| Crystal | Space group | System | Functional | Remark | Result |
|---|---|---|---|---|---|
| LaPd5 | P6/mmm | (11-21) surface | r²SCAN | - | work function Φ 4.31 eV |
| Y4Ga2O9 | P21/c | (001) surface | r2SCAN+rVV10 | perhaps lowered by a distortion | surface energy γ 1.49 J/m^2 |